Cu migration by the interstitial mechanism in B2 ScCu (Pm-3m) (path: the easiest) was studied in r2SCAN on a learned potential's paths, where its migration barrier equals 0.40 eV. Within RPA+ on r2SCAN's orbitals, migration of the Cr interstitial in zinc-blende BAs (+1 charge state, unpaired electrons: 5) (remark: this method missed its lab check) is found to have a migration barrier (in all three dimensions) of 1.69 eV. The Mg–vacancy pair moving on the Sc sublattice in bixbyite Sc2O3 (-4 charge state) was studied in RPA+ on HSE06's orbitals (remark: The guest and the vacancy have formal charges of one sign, so they may repel, and be kept together only by the definition; this method missed its lab check), where its migration barrier (in all three dimensions) equals 2.54 eV. Within r2SCAN, migration of the Pd interstitial in zircon-type ZrSiO4 (+2 charge state) is found to have a migration barrier (along [0 0 1]) of 0.87 eV and a upper bound on the migration barrier (in all three dimensions) of 2.58 eV. Within RPA+ on r2SCAN's orbitals, Pt migration by the interstitial mechanism in GaP (zinc-blende, charge 0) is found to have a migration barrier (in all three dimensions) of 0.74 eV. Cu vacancy (V(Cu)) diffusion in La3CuSiSe7 (P6_3) (ion charge: 1, path: the easiest) was studied in r2SCAN+rVV10 on a learned potential's paths, where its migration barrier equals 0.57 eV. Migration of the Hf interstitial in wurtzite BeO (+2 charge state) was studied in r2SCAN, where its migration barrier (within the (0 0 1) plane) equals 2.20 eV and its upper bound on the migration barrier (in all three dimensions) equals 2.51 eV. Within CCSD(T) embedded in RPA+, Pt migration by the interstitial mechanism in SiC (4H, charge +2) (remark: this method missed its lab check) is found to have a migration barrier (within the (0 0 1) plane) of 1.71 eV. Within RPA+ on HSE06's orbitals, migration of the O interstitial in hexagonal BN (neutral) (remark: this method missed its lab check) is found to have a migration barrier (within the (0 0 1) plane) of 0.79 eV. F migration by the interstitial mechanism in SrTiO3 (I4/mcm) (tetragonal, charge -1) was studied in HSE06, where its migration barrier (within the (1 1 0) plane) equals 0.88 eV. Migration of the B interstitial in ZnTe (-1 charge state) was studied in HSE06 (remark: this method missed its lab check), where its migration barrier (in all three dimensions) equals 0.79 eV. Within HSE06, migration of the Ta interstitial in zinc-blende ZnS (+2 charge state, unpaired electrons: 3) (remark: If the spin changes on the way, to 1 unpaired electrons, the barrier in r2SCAN could be as low as 1.21 eV; If the spin changes on the way, to 1 unpaired electrons, the barrier in HSE06 could be as low as 1.48 eV; this method missed its lab check) is found to have a migration barrier (in all three dimensions) of 1.65 eV. Ni migration by the interstitial mechanism in Al2O3 (C2/m) (θ-phase, charge 0) was studied in r2SCAN, where its migration barrier (along [0 1 0]) equals 0.44 eV, its upper bound on the migration barrier (within the (2 0 -1) plane) equals 2.29 eV and its upper bound on the migration barrier (in all three dimensions) equals 2.61 eV. Within HSE06, migration of the C interstitial in garnet Y3Al5O12 (+4 charge state) is found to have a migration barrier (in all three dimensions) of 2.07 eV. Migration of the Na interstitial in ZnO (+1 charge state) was studied in RPA+ on HSE06's orbitals (remark: this method missed its lab check), where its migration barrier (within the (0 0 1) plane) equals 1.08 eV. Within HSE06, Br migration by the interstitial mechanism in LaAlO3 (R-3c) (rhombohedral, charge -1) is found to have a migration barrier (in all three dimensions) of 1.34 eV. Migration of the Si interstitial in C49-TiSi2 (path: the easiest) was studied in r2SCAN on a learned potential's paths, where its migration barrier equals 0.75 eV. Within r2SCAN, the N–vacancy pair moving on the Se sublattice in bulk 2H-WSe2 (-1 charge state) is found to have a migration barrier (within the (0 0 1) plane) of 2.75 eV and a top of the highest hop in which the guest moves of 2.75 eV. Within HSE06 on a learned potential's paths, migration of the Sr interstitial in Sr2Cu3O5 (Cmmm) (ion charge: 2, path: the easiest) is found to have a migration barrier of 1.61 eV. Within RPA+ on HSE06's orbitals, migration of the Cu interstitial in orthorhombic Si2N2O (neutral, unpaired electrons: 1) (remark: The program warned of lost_moment; this method missed its lab check) is found to have a migration barrier (along [0 0 1]) of 0.27 eV. Within HSE06 on a learned potential's paths, F vacancy (V(F)) diffusion in cubic perovskite RbHgF3 (ion charge: -1, path: the easiest) is found to have a migration barrier of 0.17 eV. Within RPA+ on r2SCAN's orbitals, migration of the Mg interstitial in GaN (+2 charge state) (remark: this method missed its lab check) is found to have a migration barrier (in all three dimensions) of 2.15 eV. H migration by the interstitial mechanism in HfZrO4 (ordered ferroelectric, charge -1) was studied in r2SCAN (remark: this method missed its lab check), where its migration barrier (along [0 0 1]) equals 0.74 eV. Migration of the Ta interstitial in monoclinic HfO2 (+5 charge state) was studied in RPA+ on HSE06's orbitals (remark: r2SCAN's value in the smaller cell, where this and the later corrections are taken, differs from the larger cell's by 0.25 eV; this method missed its lab check), where its migration barrier (along [1 0 1]) equals 2.55 eV.